formula	symmetry	case	method	remark	result
monoclinic hafnia	-	pair made of a substitutional Al impurity at the Hf site and a substitutional Nb impurity at the Hf site, charge -1, spin 1/2, about C1 symmetry, nucleus: O with 1 Al at 2.10 Å, 2 Hf at 2.15 to 2.35 Å and 1 Nb at 2.24 Å, 2.24 Å from the atom with the most spin	r2SCAN on HSE06 geometries	in a test radical the isotropic part was over 25% off the all-electron value	¹⁷O isotropic hyperfine coupling constant -2.82 MHz; ¹⁷O anisotropic hfi parameter (A∥ − a)/2 -3.01 MHz
corundum (aluminum oxide)	-	pair made of a substitutional Cl impurity at the O site and a substitutional Ga impurity at the Al site, charge 0, spin 1/2, about C1 symmetry, nucleus: O with 3 Al at 1.81 to 1.91 Å, 2.47 Å from the atom with the most spin	DD-PBE0 on HSE06 geometries	this charge is never the stable one	¹⁷O isotropic hyperfine coupling constant -17.3 MHz; ¹⁷O anisotropic hfi parameter (A∥ − a)/2 -3.05 MHz; N↑ − N↓ in the atom's Voronoi cell 0.023 electrons
ordered Hf0.5Zr0.5O2	Pc	pair made of a substitutional La impurity at the Zr site and a substitutional W impurity at the Hf site, polar orthorhombic phase, Hf and Zr in alternate (001) planes, charge -3, spin 1, about C1 symmetry, nucleus: O with 2 Zr at 2.14 to 2.22 Å, 1 W at 2.21 Å and 1 Hf at 2.24 Å, 2.21 Å from the atom with the most spin	HSE06	-	¹⁷O isotropic hyperfine coupling constant -3.55 MHz; ¹⁷O anisotropic hfi parameter (A∥ − a)/2 2.10 MHz; ¹⁷O NQCC 1.33 MHz; EFG asymmetry parameter η 0.79; N↑ − N↓ in the atom's Voronoi cell 0.072 electrons; s-orbital spin population in the atom's PAW sphere 0.001 electrons
monoclinic zirconium dioxide	-	pair made of a substitutional Ta impurity at the Zr site and a substitutional Y impurity at the Zr site, charge -1, spin 1/2, about C1 symmetry, nucleus: O with 1 Zr at 2.01 Å, 1 Ta at 2.03 Å and 1 Y at 2.29 Å, 2.03 Å from the atom with the most spin	r2SCAN on HSE06 geometries	in a test radical the isotropic part was over 25% off the all-electron value	¹⁷O isotropic hyperfine coupling constant 1.99 MHz; ¹⁷O anisotropic hfi parameter (A∥ − a)/2 -2.10 MHz
tetragonal hafnium orthosilicate (HfSiO4)	I41/amd	substitutional Co impurity at the Hf site, charge -2, spin 3/2, about Cs symmetry, nucleus: O with 1 Si at 1.60 Å and 1 Hf at 2.04 Å, 2.39 Å from the atom with the most spin	DD-PBE0 on HSE06 geometries	-	¹⁷O isotropic hyperfine coupling constant -6.65 MHz; ¹⁷O anisotropic hfi parameter (A∥ − a)/2 -1.85 MHz; ¹⁷O NQCC -3.39 MHz; N↑ − N↓ in the atom's Voronoi cell 0.022 electrons
rocksalt magnesia	-	substitutional Li impurity at the Mg site, charge 0, spin 1/2, about C4v symmetry, nucleus: O with 5 Mg at 2.14 to 2.21 Å and 1 Li at 2.30 Å, with the most spin	r2SCAN on HSE06 geometries	HSE06, which gave the structure, may spread the hole too far; in a test radical the isotropic part was over 25% off the all-electron value	¹⁷O isotropic hyperfine coupling constant -50.6 MHz; ¹⁷O anisotropic hfi parameter (A∥ − a)/2 -64.5 MHz